tetragonal P42/nmc Hf0.5Zr0.5O2 with Ce substituting 3.12% of the cations, 0 GPa, Zr16Hf15CeO64 quasirandom supercell, single configuration by HSE06 on r²SCAN+rVV10 geometries (remark: the same calculation in r2SCAN+rVV10 missed its lab check) => relative energy with respect to the ferroelectric Pca2_1 phase 47.6 meV per formula unit